We ran transition-state theory on r²SCAN+rVV10 on the reaction HfCl4 → HfCl3* + Cl* at a full inhibitor layer of pyridine (bound by pyridine → C5H4N* + H*; 3.8 per nm²), less one molecule per cell, on bare C54-TiSi2(001) (1.57 nm² cell, gas at 10 Pa) (remark: not checked against measurements; a higher saddle may lie on the way; the product can fall back, so it assumes a further step that takes 1 s; the slab has a lower form; with estimated vibrations) and found that its log₁₀ of the net reaction rate per surface site (s⁻¹) at 150 °C, side reactions ignored is -9.7, its log₁₀ of the net reaction rate per surface site (s⁻¹) at 250 °C, side reactions ignored is -10.5 and its log₁₀ of the net reaction rate per surface site (s⁻¹) at 350 °C, side reactions ignored is -11.0. We ran transition-state theory on ωB97M-V//r²SCAN+rVV10 on the reaction N-H* + HfCp(NMe2)3 → N-Hf(C5H5)(NMe2)2* + HNMe2 (HfCp(NMe2)3 = (cyclopentadienyl)tris(dimethylamido)hafnium) at a full inhibitor layer of pivalic acid (bound by tBuCOOH + NH2* → C5H9O2* + NH3; 3.4 per nm²), less one molecule per cell, on non-crystalline Si3N4 with 4.3 surface NH2 and 4.3 surface NH per square nanometer (1.16 nm² cell, gas at 10 Pa) (remark: not checked against measurements; from a constrained structure, not a true saddle; its edge-sharing tetrahedra may be unusually reactive; one patch of a glass that a learned potential made; the final products' energy is unknown; the slab has a lower form; with estimated vibrations) and found that its log₁₀ of the net reaction rate per surface site (s⁻¹) at 150 °C, side reactions ignored is -37.6, its log₁₀ of the net reaction rate per surface site (s⁻¹) at 250 °C, side reactions ignored is -31.2 and its log₁₀ of the net reaction rate per surface site (s⁻¹) at 350 °C, side reactions ignored is -26.9. We ran transition-state theory on r²SCAN+rVV10 on the reaction Zr(NMe2)4 → Zr(NMe2)3* + NMe2* (Zr(NMe2)4 = tetrakis(dimethylamido)zirconium) at a full inhibitor layer of (dimethylamino)trimethylsilane (bound by SiMe3(NMe2) → SiC5H14N* + ½ H2; 2.0 per nm²) on bare W(110) (1.48 nm² cell, gas at 10 Pa) (remark: not checked against measurements; other bonds change too; the inhibitors move aside, over an unknown barrier; the product can fall back, so it assumes a further step that takes 1 s; with estimated vibrations) and found that its log₁₀ of the net reaction rate per surface site (s⁻¹) at 150 °C, side reactions ignored is -18.3, its log₁₀ of the net reaction rate per surface site (s⁻¹) at 250 °C, side reactions ignored is -18.7 and its log₁₀ of the net reaction rate per surface site (s⁻¹) at 350 °C, side reactions ignored is -19.0. We ran transition-state theory on r²SCAN+rVV10 on the reaction TaCl5 → TaCl4* + Cl* on clean Cu(111) (0.88 nm² cell, gas at 10 Pa) (remark: this method missed its lab check on sticking probabilities; the product can fall back, so it assumes a further step that takes 1 s) and found that its log₁₀ of the net reaction rate per surface site (s⁻¹) at 150 °C, side reactions ignored is 4.1, its log₁₀ of the net reaction rate per surface site (s⁻¹) at 250 °C, side reactions ignored is 3.8, its log₁₀ of the net reaction rate per surface site (s⁻¹) at 350 °C, side reactions ignored is 2.8 and its log₁₀ of the net reaction rate per surface site (s⁻¹) at 450 °C, side reactions ignored is 0.8. We ran transition-state theory on r²SCAN+rVV10 on the reaction [C2H3O2]* + Mo(CO)6 → [C2H3O2]Mo(CO)5* + CO at a full inhibitor layer of acetic acid (bound by AcOH + OH* → C2H3O2* + H2O; 3.4 per nm²) on a-SiO2 with a surface OH coverage of 4.1 per nm² (1.45 nm² cell, gas at 10 Pa) (remark: not checked against measurements; from a constrained structure, not a true saddle; one patch of a glass that a learned potential made; the slab has a lower form; with estimated vibrations) and found that its log₁₀ of the net reaction rate per surface site (s⁻¹) at 150 °C, side reactions ignored is -9.1, its log₁₀ of the net reaction rate per surface site (s⁻¹) at 250 °C, side reactions ignored is -7.4 and its log₁₀ of the net reaction rate per surface site (s⁻¹) at 350 °C, side reactions ignored is -6.2. We ran transition-state theory on optB88-vdW//r²SCAN+rVV10 on the reaction Ru(C6H6)(chd) → Ru(C6H6)* + chd (with further changes of bonds; Ru(C6H6)(chd) = (benzene)(1,3-cyclohexadiene)ruthenium) on a-Al2O3 with a surface OH coverage of 7.2 per nm² (1.11 nm² cell, gas at 10 Pa) (remark: r2SCAN+rVV10 missed its lab check on sticking probabilities; a lower path may exist; crowded by its periodic images; includes a surface proton's move; one patch of a glass that a learned potential made; other bonds change too; the slab has a lower form; with estimated vibrations) and found that its log₁₀ of the net reaction rate per surface site (s⁻¹) at 150 °C, side reactions ignored is -13.5, its log₁₀ of the net reaction rate per surface site (s⁻¹) at 250 °C, side reactions ignored is -11.4, its log₁₀ of the net reaction rate per surface site (s⁻¹) at 350 °C, side reactions ignored is -9.9 and its log₁₀ of the net reaction rate per surface site (s⁻¹) at 450 °C, side reactions ignored is -8.9. When the reaction MoCl5 → MoCl4* + Cl* at a full inhibitor layer of 3-hexyne (bound by hexyne + H* → C6H11*; 2.5 per nm²) on a-HfO2 with a surface OH coverage of 6.7 per nm² (1.19 nm² cell, gas at 10 Pa) is calculated with transition-state theory on optB88-vdW//r²SCAN+rVV10 (remark: not checked against measurements; an unconfirmed saddle; in the adsorbed product the ligand only bridges to the surface; includes a rearrangement of the surface; one patch of a glass that a learned potential made; the adsorbed precursor is ionized, so this holds only at about one per cell; the product can fall back, so it assumes a further step that takes 1 s; with estimated vibrations), the log₁₀ of the net reaction rate per surface site (s⁻¹) at 250 °C, side reactions ignored is -2.8, the log₁₀ of the net reaction rate per surface site (s⁻¹) at 400 °C, side reactions ignored is -2.9 and the log₁₀ of the net reaction rate per surface site (s⁻¹) at 550 °C, side reactions ignored is -4.7. When the reaction Ru(tmm)(CO)3 → Ru(tmm)(CO)2* + CO* (Ru(tmm)(CO)3 = tricarbonyl(trimethylenemethane)ruthenium) at a full inhibitor layer of trimethoxy(propyl)silane (bound by Si(nPr)(OMe)3 → SiC5H13O2* + CH3O*; 1.7 per nm²), less one molecule per cell, on bare TiN(100) surface (1.78 nm² cell, gas at 10 Pa) is calculated with transition-state theory on r²SCAN+rVV10 (remark: not checked against measurements; the product can fall back, so it assumes a further step that takes 1 s; with estimated vibrations), the log₁₀ of the net reaction rate per surface site (s⁻¹) at 150 °C, side reactions ignored is -6.9, the log₁₀ of the net reaction rate per surface site (s⁻¹) at 250 °C, side reactions ignored is -5.2 and the log₁₀ of the net reaction rate per surface site (s⁻¹) at 350 °C, side reactions ignored is -5.5. We ran transition-state theory on optB88-vdW//r²SCAN+rVV10 on the reaction HfCl4 → HfCl3* + Cl* at a full inhibitor layer of bis(dimethylamino)dimethylsilane (bound by SiMe2(NMe2)2 → SiC6H17N2* + ½ H2; 1.9 per nm²) on clean Ru(0001) (1.57 nm² cell, gas at 10 Pa) (remark: not checked against measurements; an unconfirmed saddle; the inhibitors move aside, over an unknown barrier; the product can fall back, so it assumes a further step that takes 1 s; with estimated vibrations) and found that its log₁₀ of the net reaction rate per surface site (s⁻¹) at 150 °C, side reactions ignored is -0.8, its log₁₀ of the net reaction rate per surface site (s⁻¹) at 250 °C, side reactions ignored is -3.2 and its log₁₀ of the net reaction rate per surface site (s⁻¹) at 350 °C, side reactions ignored is -4.8. When the reaction AlEt3 → AlEt2* + Et* (AlEt3 = triethylaluminium) at a full inhibitor layer of aniline (bound by aniline → C6H6N* + ½ H2; 2.6 per nm²) on clean Mo(110) (1.54 nm² cell, gas at 10 Pa) is calculated with transition-state theory on optB88-vdW//r²SCAN+rVV10 (remark: not checked against measurements; an upper limit; from a constrained structure, not a true saddle; the final products' energy is unknown; the inhibitors move aside, over an unknown barrier; the true top may be higher; with estimated vibrations), the log₁₀ of the net reaction rate per surface site (s⁻¹) at 150 °C, side reactions ignored is -26.3, the log₁₀ of the net reaction rate per surface site (s⁻¹) at 250 °C, side reactions ignored is -21.8 and the log₁₀ of the net reaction rate per surface site (s⁻¹) at 350 °C, side reactions ignored is -18.7. We ran transition-state theory on rev-vdW-DF2//r²SCAN+rVV10 on the reaction Hf(NMe2)4 → Hf(NMe2)3* + NMe2* (Hf(NMe2)4 = tetrakis(dimethylamido)hafnium) at a full inhibitor layer of acetic acid (bound by AcOH + OH* → C2H3O2* + H2O; 4.1 per nm²) on a-MoO3 with 4.1 OH/nm² (Mo native oxide model) (1.46 nm² cell, gas at 10 Pa) (remark: not checked against measurements; a lower path may exist; a structure isn't fully relaxed; from a constrained structure, not a true saddle; includes a rearrangement of the surface; one patch of a glass that a learned potential made; other bonds change too; the product can fall back, so it assumes a further step that takes 1 s; the reference layer relaxed to a lower form; with estimated vibrations) and found that its log₁₀ of the net reaction rate per surface site (s⁻¹) at 150 °C, side reactions ignored is -4.9, its log₁₀ of the net reaction rate per surface site (s⁻¹) at 250 °C, side reactions ignored is -7.0 and its log₁₀ of the net reaction rate per surface site (s⁻¹) at 350 °C, side reactions ignored is -8.5. When the reaction [C2H5O]* + MoO2Cl2 → Cl* + [C2H5O]MoO2Cl at a full inhibitor layer of ethanol (bound by EtOH + OH* → C2H5O* + H2O; 4.7 per nm²) on a-Ta2O5 with a surface OH coverage of 4.7 per nm² (1.27 nm² cell, gas at 10 Pa) is calculated with transition-state theory on rev-vdW-DF2//r²SCAN+rVV10 (remark: not checked against measurements; from a constrained structure, not a true saddle; one patch of a glass that a learned potential made; the adsorbed product is only the whole precursor, with a bridging ligand; the products lie above the transition state; the slab has a lower form; with estimated vibrations), the log₁₀ of the net reaction rate per surface site (s⁻¹) at 250 °C, side reactions ignored is 1.7, the log₁₀ of the net reaction rate per surface site (s⁻¹) at 400 °C, side reactions ignored is 0.9 and the log₁₀ of the net reaction rate per surface site (s⁻¹) at 550 °C, side reactions ignored is 0.5. When the reaction O-H* + HfCl4 → O-HfCl3* + HCl at a full inhibitor layer of (dimethylamino)trimethylsilane (bound by SiMe3(NMe2) + H* → SiC3H9* + C2H7N; 2.8 per nm²), less one molecule per cell, on Cu2O(100) with 5.6 bridging OH per nm² (a model of copper's native oxide) (1.43 nm² cell, gas at 10 Pa) is calculated with transition-state theory on HSE06-D3(BJ)//r²SCAN+rVV10 (remark: not checked against measurements; with estimated vibrations), the log₁₀ of the net reaction rate per surface site (s⁻¹) at 150 °C, side reactions ignored is 1.3, the log₁₀ of the net reaction rate per surface site (s⁻¹) at 250 °C, side reactions ignored is 3.5 and the log₁₀ of the net reaction rate per surface site (s⁻¹) at 350 °C, side reactions ignored is 4.0. When the reaction O-H* + Ru(dmpd)2 → O-Ru(dmpd)* + Hdmpd (Ru(dmpd)2 = bis(2,4-dimethylpentadienyl)ruthenium) on a-WO3 with 4.1 OH/nm² (W native oxide model) (1.46 nm² cell, gas at 10 Pa) is calculated with transition-state theory on optB88-vdW//r²SCAN+rVV10 (remark: r2SCAN+rVV10 missed its lab check on sticking probabilities; a lower path may exist; one patch of a glass that a learned potential made; the saddle may be that of another motion), the log₁₀ of the net reaction rate per surface site (s⁻¹) at 150 °C, side reactions ignored is 4.2, the log₁₀ of the net reaction rate per surface site (s⁻¹) at 250 °C, side reactions ignored is 4.1, the log₁₀ of the net reaction rate per surface site (s⁻¹) at 350 °C, side reactions ignored is 4.1 and the log₁₀ of the net reaction rate per surface site (s⁻¹) at 450 °C, side reactions ignored is 4.1. We ran transition-state theory on rev-vdW-DF2//r²SCAN+rVV10 on the reaction CoCp2 → Co(C5H5)* + C5H5* (CoCp2 = bis(cyclopentadienyl)cobalt) at a full inhibitor layer of bis(dimethylamino)dimethylsilane (bound by SiMe2(NMe2)2 → SiC6H17N2* + ½ H2; 0.7 per nm²) on clean Co(0001) (1.47 nm² cell, gas at 10 Pa) (remark: not checked against measurements; from a constrained structure, not a true saddle; the inhibitors move aside, over an unknown barrier; with estimated vibrations) and found that its log₁₀ of the net reaction rate per surface site (s⁻¹) at 150 °C, side reactions ignored is -3.5, its log₁₀ of the net reaction rate per surface site (s⁻¹) at 250 °C, side reactions ignored is -3.0 and its log₁₀ of the net reaction rate per surface site (s⁻¹) at 350 °C, side reactions ignored is -2.7. We ran transition-state theory on r²SCAN+rVV10 on the reaction Si-H* + PCl3 → Si-Cl* + PHCl2 on 2×1-reconstructed Si(100) with both atoms of each dimer terminated by one H apiece (1.18 nm² cell, gas at 10 Pa) (remark: this method missed its lab check on sticking probabilities) and found that its log₁₀ of the net reaction rate per surface site (s⁻¹) at 150 °C, side reactions ignored is -11.1, its log₁₀ of the net reaction rate per surface site (s⁻¹) at 250 °C, side reactions ignored is -8.9, its log₁₀ of the net reaction rate per surface site (s⁻¹) at 350 °C, side reactions ignored is -7.3 and its log₁₀ of the net reaction rate per surface site (s⁻¹) at 450 °C, side reactions ignored is -6.2. We ran transition-state theory on rev-vdW-DF2//r²SCAN+rVV10 on the reaction O-H* + Ru(EtCp)2 → O-Ru(EtCp)* + EtCpH (Ru(EtCp)2 = bis(ethylcyclopentadienyl)ruthenium) on amorphous Si2N2O with surface coverages of 1.7 nm⁻² for NH2, 3.4 nm⁻² for OH and 3.4 nm⁻² for NH (1.18 nm² cell, gas at 10 Pa) (remark: this method missed its lab check on sticking probabilities; its edge-sharing tetrahedra may be unusually reactive; one patch of a glass that a learned potential made; the slab has a lower form) and found that its log₁₀ of the net reaction rate per surface site (s⁻¹) at 150 °C, side reactions ignored is -19.7, its log₁₀ of the net reaction rate per surface site (s⁻¹) at 250 °C, side reactions ignored is -15.1, its log₁₀ of the net reaction rate per surface site (s⁻¹) at 350 °C, side reactions ignored is -12.0 and its log₁₀ of the net reaction rate per surface site (s⁻¹) at 450 °C, side reactions ignored is -10.0. We ran transition-state theory on optB88-vdW//r²SCAN+rVV10 on the reaction N-H* + Hf(OiPr)4 → N-Hf(OiPr)3* + iPrOH (Hf(OiPr)4 = tetraisopropoxohafnium) on AlN(0001) with 0.75 ML NH2 + 0.25 ML NH3 on the surface Al atoms (1.00 nm² cell, gas at 10 Pa) (remark: r2SCAN+rVV10 missed its lab check on sticking probabilities; a lower path may exist; crowded by its periodic images; the polar slab has an unscreened field) and found that its log₁₀ of the net reaction rate per surface site (s⁻¹) at 150 °C, side reactions ignored is 0.3, its log₁₀ of the net reaction rate per surface site (s⁻¹) at 250 °C, side reactions ignored is 0.3, its log₁₀ of the net reaction rate per surface site (s⁻¹) at 350 °C, side reactions ignored is -0.6 and its log₁₀ of the net reaction rate per surface site (s⁻¹) at 450 °C, side reactions ignored is -1.3.